Q: What does GGA-PBE give for tetragonal CdHfAs₂O₈ in I4̄m2 (remark: doubtful: it includes the strain energy of another functional's geometry)?
A: The formation energy is -1.8 eV/atom.

Task: estimate the r²SCAN result for a neutral boron antisite on the phosphorus site (B_P) in zinc blende BP (54 atoms per supercell) (remark: doubtful).
Answer: net spin moment of the cell 0.272 μB and largest spin moment on one atom 0.025 μB

Task: estimate the PET-OMAD-S (machine-learned potential) result for Sn3GeSb4 in P-3m1.
Answer: shear modulus (Hill average) 23.77 GPa, Young's modulus (Hill average) 62.31 GPa and highest zone-centre vibration of the computed cell 143.8 cm⁻¹

Task: estimate the DFT-LDA result for a sheet of Zn2PCl (remark: doubtful: the gap is so narrow that the bands may be crossed or inverted).
Answer: calculated band gap 0.1 eV